compound; space group; case; method; remark; result
2×1-reconstructed Si(100) slab with both atoms of every dimer singly F-terminated; -; "C atom (in C5H5N; bonded to H, C and N) of reacted pyridine (inserted into a surface Si-Si bond), surface coverage 0.85 nm⁻²"; r2SCAN ΔSCF on r2SCAN+rVV10 geometries; "not checked against measurements; other products may be lower"; "core-level C 1s binding-energy shift (relative to C bonded to H, N and C in gaseous pyridine) -0.40 eV; initial-state part of the C 1s shift (relative to C bonded to H, N and C in gaseous pyridine) 1.57 eV; final-state (screening) part of the C 1s shift (relative to C bonded to H, N and C in gaseous pyridine) -1.97 eV"
alpha-quartz silica; P3221; pair made of C on the O site and C on the O site, charge 0, atom: C with 1 C at 1.39 Å and 2 Si at 1.86 to 1.89 Å, part of the defect; r2SCAN ΔSCF; such values missed their lab check; "C 1s BE shift referenced to the carbon-on-silicon defect with charge 0 -7.95 eV; C 1s BE shift due to initial-state effects, relative to the C-on-Si defect at q = 0 -6.64 eV; final-state screening term in ΔEB(C 1s) relative to C_Si(q = 0) -1.31 eV"
amorphous Al2O3 bearing 7.2 OH groups per square nanometer; -; C atom (bonded to 2 H, O and C) of intact adsorbed BuOH, surface coverage 0.90 nm⁻²; HSE06 ΔSCF on r2SCAN+rVV10 geometries; "not checked against measurements; one small patch, and a learned potential made the glass; the surface is metastable, as it has a lower form"; core-level C 1s binding-energy shift (relative to C bonded to 2 H, O and C in gaseous BuOH) 0.36 eV
pristine surface of amorphous InGaZnO4; -; C atom (bonded to O and Co) of intact adsorbed CoCp(CO)2, surface coverage 0.86 nm⁻²; PBEsol ΔSCF on r2SCAN+rVV10 geometries; "not checked against measurements; one small patch, and a learned potential made the glass; a bond of the surface opens; less sure, as electrons probably drifted into a level that the hole pulls down"; core-level C 1s binding-energy shift (relative to C bonded to O and Co in gaseous CoCp(CO)2) -0.06 eV
bare β-Si3N4(0001); -; "C atom (in C3H8N; bonded to 3 H and N) of the adsorbed product of the step Hf(NEtMe)4 → Hf(NEtMe)3* + NEtMe*, coverage 0.67 per nm²"; r2SCAN ΔSCF on r2SCAN+rVV10 geometries; "not checked against measurements; the surface is metastable, as it has a lower form; the product may have lower forms"; "C 1s binding energy shift vs. C bound to 3 H and N in gaseous TEMAH -0.31 eV; initial-state term ΔE_init of the C 1s binding-energy shift from C with 3 H and one N as nearest neighbours in Hf(NEtMe)4 vapour 0.63 eV; relaxation contribution to the C 1s chemical shift, referenced to C bonded to 3 H and one N in the free Hf(NEtMe)4 molecule -0.94 eV"
carbon; Fd-3m; pair made of a substitutional As dopant and interstitial H, charge 0, atom: C with 4 C at 1.52 to 1.56 Å, 2.7 Å from the defect; PBEsol ΔSCF on r2SCAN geometries; such values missed their lab check; ΔEB(C 1s) relative to the perfect crystal 0.16 eV
hydroxylated monoclinic ZrO2(-111), with 4.5 bridging OH per nm²; -; C atom (bonded to 3 H and C) of intact adsorbed EtOH, coverage 0.75 per nm²; HSE06 ΔSCF on r2SCAN+rVV10 geometries; "not checked against measurements; a bond of the surface opens"; core-level C 1s binding-energy shift (relative to C bonded to 3 H and C in gaseous EtOH) -0.64 eV
clean (0001) surface of ruthenium; -; "C atom (in C2H6Al; bonded to 3 H and Al, and to Ru of the surface) of the adsorbed product of the step AlMe3 → AlMe2* + Me*, surface coverage 0.99 nm⁻²"; RPBE ΔSCF on r2SCAN+rVV10 geometries; "not checked against measurements; the product may have lower forms"; C 1s core-level shift with respect to C bound to 3 H and Al in gaseous TMA, after addition of the adsorbate-free surface work function -0.94 eV
TiN(111), with a full layer of O in the places of the next N, and H on one O in three; -; "C atom (in C5H9N2, which has no bond to the surface; bonded to 3 H and N; one of 2 alike) of reacted 1,3-dimethylimidazol-2-ylidene (turned into C5H9N2 (with H from the slab, with no bond to the surface)), coverage 1.08 per nm²"; RPBE ΔSCF on r2SCAN+rVV10 geometries; "not checked against measurements; an idealized termination; other products may be lower; the hole is probably overscreened in this small cell; a charge-transfer final state, so the main line may lie higher"; core-level C 1s binding-energy shift (relative to C bonded to 3 H and N in gaseous IMe, after adding the adsorbate-free surface's work function) -0.80 eV
model 4 of the polar SiO2/4H-SiC interfaces; -; "C atom (bonded to 1 N at 1.52 Å and 3 Si at 1.96 to 1.98 Å; bonded to the added N; 1.3 Å into the 4H-SiC from the interface at the Si face (0001) of 4H-SiC) at a C dangling bond (backed by three C, a C on a Si site of the top layer) with N in place of the C (charge +1; spin moment 1 μB; 1.1 Å into the 4H-SiC from the interface at the Si face (0001) of 4H-SiC) in a stack"; HSE06 ΔSCF; "atoms' shifts narrowly missed their lab check; one small model of the interface; the mean of any spin-split line"; C 1s core-level shift relative to the mean binding energy inside defect-free 4H-SiC 2.24 eV
clean (110) surface of tungsten; -; "C atom (in C4F3; bonded to 2 C, and to 3 W of the surface) of reacted hexafluorobutadiene (split into 3 × F (on W) and C4F3 (on W)), surface coverage 0.88 nm⁻²"; PBEsol ΔSCF on r2SCAN+rVV10 geometries; "not checked against measurements; other products may be lower"; core-level C 1s binding-energy shift (relative to C bonded to 2 C and F in gaseous C4F6, after adding the adsorbate-free surface's work function) -4.84 eV
m-hafnium oxide; -; interstitial C, charge +2, atom: C with 2 O at 1.32 to 1.34 Å and 2 Hf at 2.35 to 2.62 Å, part of the defect; HSE06 ΔSCF on r2SCAN geometries; such values missed their lab check; C 1s core-level shift with respect to the carbon interstitial in the +4 charge state -3.15 eV